rhombohedral lanthanum aluminium oxide, fluorine substitutional on oxygen complexed with a fluorine substitutional on oxygen by HSE06 => complex binding energy (F_O⁺ + F_O⁺ ⇌ (F_O–F_O)²⁺, isolated defects minus complex) -0.20 eV